With a fit to the RPA's screening (on r2SCAN's bands), we obtain for MgCd₄O₅ (magnesium cadmium oxide) (I4/m) a screening wave vector of 1.43 Å⁻¹. Calculations on calcite-type GaBO₃ with a fit to the RPA's screening (on r2SCAN's bands) yield a screening wave vector of 1.54 Å⁻¹. With a fit to the RPA's screening (on r2SCAN's bands), we obtain for F9 K8 Nb2 O6 Tl3 (I4/mmm) a screening wave vector of 1.28 Å⁻¹. With a fit to the RPA's screening (on r2SCAN's bands), we obtain for Sb1 Sc1 Se3 (C2/c) a screening wave vector of 1.18 Å⁻¹. With a fit to the RPA's screening (on r2SCAN's bands), we obtain for MgHfN₂ (magnesium hafnium nitride) (I4₁/amd) a screening wave vector of 1.45 Å⁻¹. Calculations on InAl₄N₅ (indium aluminum nitride) (P2₁) with a fit to the RPA's screening (on r2SCAN's bands) yield a screening wave vector of 1.37 Å⁻¹. Calculations on Al3 Cd1 P5 Si1 (P2₁) with a fit to the RPA's screening (on r2SCAN's bands) yield a screening wave vector of 1.22 Å⁻¹. Calculations on monazite-type BiAsO₄ with a fit to the RPA's screening (on r2SCAN's bands) yield a screening wave vector of 1.35 Å⁻¹. With a fit to the RPA's screening (on r2SCAN's bands), we obtain for NdAuS2 (R-3m) a screening wave vector of 1.20 Å⁻¹. With a fit to the RPA's screening (on r2SCAN's bands), we obtain for As2 Be1 Si1 (Pca2₁) a screening wave vector of 1.23 Å⁻¹. Calculations on MgCdTe2 (I-42d) with a fit to the RPA's screening (on r2SCAN's bands) yield a screening wave vector of 1.11 Å⁻¹. With a fit to the RPA's screening (on r2SCAN's bands), we obtain for Rb₃TlF₄ (rubidium thallium fluoride) (Pm3̄m) a screening wave vector of 1.29 Å⁻¹. Calculations on CdBe₄Te₅ (cadmium beryllium telluride) (Imm2) with a fit to the RPA's screening (on r2SCAN's bands) yield a screening wave vector of 1.20 Å⁻¹. Calculations on h-BN-type MgO with a fit to the RPA's screening (on r2SCAN's bands) yield a screening wave vector of 1.38 Å⁻¹. Calculations on Al2TeO6 (P42/mnm) with a fit to the RPA's screening (on r2SCAN's bands) yield a screening wave vector of 1.48 Å⁻¹. Calculations on B1 Ca1 O5 Sb1 (C2/c) with a fit to the RPA's screening (on r2SCAN's bands) yield a screening wave vector of 1.46 Å⁻¹. Calculations on zavaritskite (BiOF) (P4/nmm) with a fit to the RPA's screening (on r2SCAN's bands) yield a screening wave vector of 1.36 Å⁻¹. With a fit to the RPA's screening (on r2SCAN's bands), we obtain for Ag5 In4 Li5 O20 Sc6 (C2/m) a screening wave vector of 1.39 Å⁻¹. Calculations on Ba1 H6 K1 Li1 Sr1 (F4̄3m) with a fit to the RPA's screening (on r2SCAN's bands) yield a screening wave vector of 1.17 Å⁻¹. Calculations on B1 Be1 Bi1 O6 Si1 (Pca2₁) with a fit to the RPA's screening (on r2SCAN's bands) yield a screening wave vector of 1.42 Å⁻¹. Calculations on β-V₂O₅ (P2₁/m) with a fit to the RPA's screening (on r2SCAN's bands) yield a screening wave vector of 1.37 Å⁻¹. With a fit to the RPA's screening (on r2SCAN's bands), we obtain for Mg1 S3 Te1 Zn3 (P3m1) a screening wave vector of 1.22 Å⁻¹. With a fit to the RPA's screening (on r2SCAN's bands), we obtain for ZnBeS₂ (zinc beryllium sulfide) (P4₁2₁2) a screening wave vector of 1.29 Å⁻¹. Calculations on K6CdAs2Se (R-3m) with a fit to the RPA's screening (on r2SCAN's bands) yield a screening wave vector of 1.05 Å⁻¹. With a fit to the RPA's screening (on r2SCAN's bands), we obtain for BiZn2O3(OH)3 (P21/m) a screening wave vector of 1.36 Å⁻¹. Calculations on B1 Li3 N2 (P2₁/c) with a fit to the RPA's screening (on r2SCAN's bands) yield a screening wave vector of 1.30 Å⁻¹. With a fit to the RPA's screening (on r2SCAN's bands), we obtain for Ag1 Cl1 Cs1 K1 Se1 (Cmc2₁) a screening wave vector of 1.15 Å⁻¹. Calculations on Ac1 Li1 Mo6 S2 Se6 (P1) with a fit to the RPA's screening (on r2SCAN's bands) yield a screening wave vector of 1.35 Å⁻¹. With a fit to the RPA's screening (on r2SCAN's bands), we obtain for Ag1 O3 Te1 (P2₁/m) a screening wave vector of 1.38 Å⁻¹. Calculations on Ni1 O6 Sr1 Te1 (P312) with a fit to the RPA's screening (on r2SCAN's bands) yield a screening wave vector of 1.35 Å⁻¹. With a fit to the RPA's screening (on r2SCAN's bands), we obtain for orthorhombic LiGaS₂ a screening wave vector of 1.22 Å⁻¹. Calculations on Br2 Cd2 Sb1 (P2₁/c) with a fit to the RPA's screening (on r2SCAN's bands) yield a screening wave vector of 1.14 Å⁻¹.